HfWO5 (hafnium tungsten oxide) (C2/m, no. 12), neutral native Hf interstitial, 28-site supercell by r²SCAN => maximum host-atom displacement 0.767 Å
La2ScFeO6 (lanthanum scandium iron oxide) (P-1, no. 2), neutral Li interstitial defect, 30-site supercell by r²SCAN (remark: not the ground state) => maximum host-atom displacement 0.324 Å
TiNbAlN (titanium niobium aluminum nitride) (P-6m2, no. 187), neutral Nb on the Al site (next to 6 Al and 6 Nb), 32-site supercell by r²SCAN => maximum host-atom displacement 0.060 Å
RbLi2YCl6 (rubidium lithium yttrium chloride) (R-3, no. 148), neutral native Cl interstitial, 40-site supercell by GGA-PBEsol => maximum host-atom displacement 0.445 Å
Rb2LiTiCl6 (rubidium lithium titanium chloride) (P-3m1, no. 164), neutral native Rb interstitial, 30-site supercell by r²SCAN => maximum host-atom displacement 0.897 Å
intermetallic Ca5InGa2 (Fmmm, no. 69), neutral native In interstitial, 32-site supercell by r²SCAN => maximum host-atom displacement 0.508 Å
SrCaAg2 (Pmma), neutral Sr interstitial, 32-atom cell by r²SCAN => maximum host-atom displacement 2.524 Å
CuFeSe2 (P-42m), neutral Ar interstitial, 32-atom cell by GGA-PBEsol => maximum host-atom displacement 2.336 Å
intermetallic PdAuIn4 (P4/mmm, no. 123), neutral B interstitial defect, 24-site supercell by r²SCAN => maximum host-atom displacement 0.628 Å
Al6P3AsSb2 (Pm, no. 6), neutral O interstitial defect, 24-site supercell by r²SCAN => maximum host-atom displacement 0.422 Å
intermetallic VAu4 (Fmmm, no. 69), neutral H interstitial defect, 30-site supercell by r²SCAN => maximum host-atom displacement 0.166 Å
TaMo3SSe7 (P3m1), neutral S interstitial, 36-atom cell by r2SCAN+D3(BJ) => maximum host-atom displacement 1.500 Å
CsLiZrF6 (P312), neutral Li interstitial, 27-atom cell by r²SCAN => maximum host-atom displacement 1.178 Å
MgNi2O4 (Cmcm), neutral F interstitial, 42-atom cell by r²SCAN => maximum host-atom displacement 0.582 Å
La2Ir4ZnGe3 (lanthanum iridium zinc germanide) (P-4m2, no. 115), neutral H interstitial defect, 30-site supercell by r²SCAN => maximum host-atom displacement 0.136 Å
intermetallic LaCuGa (P31m, no. 157), neutral H interstitial defect, 27-site supercell by r²SCAN => maximum host-atom displacement 0.123 Å
magnesium niobate (P21/c, no. 14), neutral native O interstitial, 36-site supercell by r²SCAN => maximum host-atom displacement 0.725 Å
ordered Mg0.5Zn0.5Co2S4 (F-43m, no. 216), neutral Cu interstitial defect, 28-site supercell by r²SCAN => maximum host-atom displacement 0.327 Å
cadmium oxide (Pmmn, no. 59), neutral vacancy on the Cd sublattice (site 2 of 2), 24-site supercell by r²SCAN (remark: doubtful) => maximum host-atom displacement 0.987 Å
K3CuC4N4 (R3c), neutral Li interstitial, 24-atom cell by HSE => maximum host-atom displacement 1.171 Å
intermetallic Ir5Co4 (I4/mmm, no. 139), neutral C interstitial defect, 27-site supercell by r²SCAN (remark: not the ground state) => maximum host-atom displacement 0.109 Å
Cu2AsO4 (I41/amd, no. 141), neutral native O interstitial, 28-site supercell by r²SCAN => maximum host-atom displacement 0.738 Å
WCr4 (I4/m), neutral O interstitial, 25-atom cell by r²SCAN => maximum host-atom displacement 0.378 Å
Ba2AlTaO6 (Fm-3m), neutral H interstitial, 40-atom cell by r²SCAN => maximum host-atom displacement 0.152 Å